{"formula": "cubic Mn2FeSi (100)", "sg": "F-43m", "xc": "r²SCAN", "γ_surf [J/m²]": 2.13}
{"formula": "rhombohedral Ag6MnF12 (21-31)", "sg": "R-3", "xc": "r²SCAN", "γ_surf [J/m²]": 0.31}
{"formula": "triclinic Ba10Cu5O17 (011)", "sg": "P-1", "xc": "r²SCAN", "γ_surf [J/m²]": 0.44}
{"formula": "Ti2Ni-type Hf2Co (111)", "case": "no spin", "xc": "r²SCAN", "γ_surf [J/m²]": 2.04}